Calculated properties

Calculations on a freestanding (101)-oriented tetragonal HfO$_{2}$ (P42/nmc) thin film with a thickness of 5 cation layers (hkl in the 3.6 × 3.6 × 5.2 Å cell setting, 3 HCl/45 Å² adsorbed on each face) with PBEsol on r2SCAN+rVV10 geometries (remark: not checked against measurements) yield an energy of the parent bulk crystal relative to the bulk monoclinic (P21/c) phase of 134.8 meV per cation.

With r2SCAN+rVV10, we obtain for a freestanding (110)-oriented tetragonal ZrO$_{2}$ (P42/nmc) thin film with a thickness of 6 cation layers (orientation given for a 3.6 × 3.6 × 5.2 Å bulk cell, excess oxygen bound as peroxide, 1 O per 26 Å² cell on each surface) (remark: not checked against measurements) an energy of the parent bulk crystal relative to the bulk monoclinic (P21/c) phase of 60.9 meV per cation.

Calculations on a free-standing (111) film of 8 cation layers cut from polar orthorhombic (Pca21) Hf0.5Zr0.5O2 (polar axis c, Hf and Zr in alternate planes, with 4 H2O taken up on each face per 45 Å² cell) with PBEsol on r2SCAN+rVV10 geometries (remark: not checked against measurements) yield an energy of the parent bulk crystal relative to the bulk monoclinic (P21/c) phase of 55.2 meV per cation.